{"formula": "Rh(111) surface, no adsorbates or surface termination groups", "case": "reaction Hf(NMe2)4 → Hf(NMe2)3* + NMe2* (dissociative adsorption), 0.99 nm² cell", "xc": "r2SCAN+rVV10", "remark": "crowded by its periodic images; r2SCAN+rVV10's magnetism here may be an artefact", "zero-point correction to Ea from the adsorbed state [eV]": -0.03, "ZPE contribution to the saddle-point energy relative to the separated reactants [eV]": -0.02}
{"formula": "InGaZnO4", "sg": "No. 10", "case": "Os_{Ga} center, Ga and Zn ordered in rows, charge +2, spin 1/2, about Cs symmetry, nucleus: O with 1 Os at 1.82 Å, 1 Ga at 2.01 Å and 1 Zn at 2.15 Å, 1.82 Å from the atom with the most spin, mean of 2 alike", "xc": "HSE06", "principal component of A(¹⁷O) with the smallest absolute value [MHz]": 8.95, "intermediate-magnitude principal value of the ¹⁷O hyperfine tensor [MHz]": 10.3, "largest-magnitude principal value of the ¹⁷O hyperfine tensor [MHz]": -48.8, "core-polarization contribution to the ¹⁷O isotropic hyperfine coupling constant [MHz]": 14.1}
{"formula": "InN", "sg": "P63mc", "case": "Te on N's site at the I1 stacking fault on (0001), charge +1", "xc": "r2SCAN", "Bader charge on Te at the site closest to the fault plane [e]": -0.73, "nearest-neighbour distance of Te at the site closest to the fault plane [Å]": 2.686, "Bader charge of Te far from the fault [e]": -0.74, "shortest interatomic distance to Te at a site far from the fault [Å]": 2.685}
{"formula": "3C-SiC", "sg": "F-43m", "case": "Sb on Si's site, charge +1, no free-carrier scattering, 1e20 defects/cm³", "xc": "HSE06 (partly with r2SCAN force constants) + T-matrix and Boltzmann transport", "remark": "the same calculation in r2SCAN missed its lab check on dopants that give free carriers; the defect's scattering is probably a little low; may not be converged in the phonon mesh; from a small supercell, whose images affect the defect strongly", "loss of lattice thermal conductivity (LTC) at 300 K [%]": 61, "defect-induced thermal resistivity at 300 K [m K/kW]": 2.9}
{"formula": "Mg-Si co-doped wurtzite AlN with 16.7% Mg and 16.7% Si on the cation sites", "case": "(0001) film at -1% biaxial strain, one quasi-random Al32Mg8Si8N48 cell", "xc": "LDA", "remark": "not checked against measurements", "static dielectric constant perpendicular to c at fixed strain": 8.24, "clamped static relative permittivity along the c axis": 9.60}
{"formula": "a-InGaZnO (In:Ga:Zn = 1:2:1)", "case": "Zn atom (bonded to 4 O at 1.90 to 2.08 Å), defect-free, quenched sample 1", "xc": "r2SCAN with semicore states", "remark": "such values missed their lab check; a learned potential made the glass", "⁶⁷Zn NQCC (C_Q) [MHz]": -21.5}
{"formula": "Ga-Lu co-doped wurtzite AlN with 4.17% Ga and 4.17% Lu on the cation sites", "case": "stress-free, one quasi-random Al44Ga2Lu2N48 cell", "xc": "r2SCAN+rVV10", "ECN of Al": 4.0, "mean bond length around Al [Å]": 1.893, "ECN of Ga": 4.0, "mean bond length around Ga [Å]": 1.949, "ECN of Lu": 4.0, "mean bond length around Lu [Å]": 2.126}
{"formula": "bare CoSi2(111), ending in a Si-Co-Si trilayer", "case": "C atom (bonded to H, C and S, and to Si of the surface; one of 2 alike) of intact adsorbed thiophene, coverage 0.91 per nm²", "xc": "RPBE ΔSCF on r2SCAN+rVV10 geometries", "remark": "its lab check passed, but had no case like this", "EB(C 1s) (EF = 0, calibrated to one experimental line) [eV]": 284.54}
{"formula": "Ru(0001) surface reaction step RuF5(s) + Si(CH3)3(s) → RuF4(s) + SiF(CH3)3(s), with (s) denoting an adsorbed surface species", "xc": "rev-vdW-DF2", "remark": "further bonds break past the saddle", "ruthenium-fluorine distance in the activated complex (bond being broken) [Å]": 2.06, "r(F···Si) of the newly forming bond in the transition structure [Å]": 2.51, "transition-state imaginary-mode wavenumber with immobile slab atoms, sign dropped [cm^-1]": 102, "net adsorbate charge at the transition state from Bader analysis [e]": -1.33, "ΔZPE‡ (forward) [eV]": -0.01}
{"formula": "a-InGaZnO (In:Ga:Zn = 3:1:2)", "case": "O atom (neighbours In at 2.09 Å (which has 5 O), In at 2.15 Å (7 O), Zn at 2.17 Å (5 O), In at 2.18 Å (5 O)), defect-free, quenched sample 7", "xc": "r2SCAN", "remark": "not checked against measurements; a learned potential made the glass", "O 1s XPS binding energy shift (initial-state approximation) referenced to the mean of all O sites in the defect-free film [eV]": 0.10}
{"formula": "gas-phase dissociation GeH2(iBu) → GeH(iBu) + H", "xc": "CCSD(T)//ωB97X-D3(BJ)", "remark": "not checked against measurements", "D_0 [eV]": 2.39}
{"formula": "the reaction NHNH* → 2 NH* on Cu(111)", "xc": "rev-vdW-DF2", "remark": "not checked against measurements", "reaction energy at infinite separation of the adsorbed species [eV]": -0.92}